First-principles data

Compound, Space group, Case, Functional, Elastic strain energy [meV atom⁻¹], Mean biaxial stress (tension positive) [GPa]
trigonal Ge2Si, P-3m1, +0.75% (0001) biaxial strain, PET-MAD-S 1.6 (machine-learned potential), 1.238, 1.192